Calculated properties

## bare W(110) slab, reaction AlMe2(OiPr) → AlC4H10O* + CH3* (AlMe2(OiPr) = isopropoxodimethylaluminium) at a full inhibitor layer of aniline (bound by aniline → C6H6N* + ½ H2; 2.7 per nm²), 1.48 nm² supercell
r2SCAN+rVV10 results
remark: an unconfirmed saddle; the inhibitors move aside, over an unknown barrier
Bader net atomic charge of the reacting W at the saddle point: 0.22 e
Bader net atomic charge of the reacting Al at the saddle point: 2.19 e
Bader net atomic charge of the reacting C at the saddle point: -0.65 e